| Compound | Space group | Theory | DOS within ~0.4 eV of EF [states/eV per atom] |
|---|---|---|---|
| Hf3Ti2Sb3 | P63/mcm | rev-vdW-DF2 | 0.837 |